DFT results

4H-SiC, vacancy–Al defect pair (v_C–Al_Si), on the hexagonal site of Si and the quasi-cubic site of C, magnetic moment 0 μB at charge -1 and 1 μB at charge -2, metastable configuration at charge -1; DD-r²SCAN (remark: the spin is unsure; a lower electronic state was found; such barriers missed their lab check, and real ones can be far lower); classical thermal barrier for electron capture from the 1D configuration-coordinate model, starting charge state -1 0.02 eV; Marcus activation energy for electron capture by the defect in charge state -1 0.01 eV